{"compound": "(101)-oriented alpha-cristobalite SiO2 with 4.9 Q3 Si-OH surface sites per nm²", "system": "band of the antisymmetric Si-C stretch of CH3 bonded to Si (mixed with the rock of CH3 bonded to Si; skeletal bend at Si bonded to two C, N and O; one mode per cell) at the reacting site after the step O-H* + SiMe3(NEt2) → O-SiMe2(NEt2)* + CH4, cell area 1.6 nm²", "method": "PBEsol", "remark": "not checked against measurements; the product may have lower forms; rough, from few k-points", "IR intensity per cell summed over both in-plane directions [km/mol]": 120}
{"compound": "a Ga dangling bond (backed by two As and one O) near the interface of Al2O3 on cation-terminated In0.5Ga0.5As(001)", "system": "0.5 Å into the In0.5Ga0.5As from interface 1, the upper cation-terminated (001) face of In0.5Ga0.5As against Al2O3, total charge 0, reaction: among the atoms of Ga-H + HCl, a step that breaks Cl-H and forms In-Cl, Al-O and H-H", "method": "r2SCAN", "remark": "one path at one site in one model; a more direct path may be much lower; the H2 is bound to the site; the start is hardly a minimum; not checked against measurements", "activation energy of the forward reaction [eV]": 0.02}
{"compound": "a-InZnO (In:Zn = 2:1)", "system": "In atom (neighbours O at 2.04, 2.09, 2.15 and 2.38 Å; H at 1.80 Å; nearest metal In at 3.29 Å; 1.68 Å from the defect) at an O vacancy holding one H (charge +1; as H on metal; the missing O was bonded to 3 In; nearest metals In at 1.7 Å, In at 2.0 Å, In at 3.3 Å, Zn at 3.5 Å and In at 3.6 Å)", "method": "LAK on r2SCAN geometries", "remark": "such values missed their lab check, which had only other elements; a learned potential made the glass; includes a lasting rearrangement of the glass", "indium-115 quadrupolar coupling C_Q [MHz]": -174, "asymmetry ηQ of the quadrupole coupling tensor": 0.28}
{"compound": "m-ZrO2", "system": "manganese-for-zirconium substitution, charge -1, spin 2, about C1 symmetry, nucleus: O with 1 Mn at 1.93 Å and 2 Zr at 2.06 Å, 1.93 Å from the atom with the most spin", "method": "r2SCAN on HSE06 geometries", "remark": "in a test radical the isotropic part was over 25% off the all-electron value", "isotropic part of the ¹⁷O hyperfine tensor [MHz]": -1.38, "anisotropic ¹⁷O hyperfine coupling constant b (A∥ = a + 2b) [MHz]": 1.94}